{"formula": "rutile SnO2", "sg": "P42/mnm", "xc": "DFT-PBE", "calculated band gap [eV]": 0.8, "measured": "band gap = 3.7 eV (n-type)"}
{"formula": "Al2 As1 Ga1 N4", "sg": "Pm", "xc": "HSEsol", "calculated band gap [eV]": 0.9}
{"formula": "Cl1 Ge2 N1", "sg": "Pmn21", "xc": "HSE06@PBE", "calculated band gap [eV]": 1.3}
{"formula": "ordered In0.5Al0.5Sb", "sg": "P3m1", "case": "+3.6% [11-20]/[0001] shear strain", "xc": "GW (G0W0@LDA)", "calculated band gap [eV]": 0.8}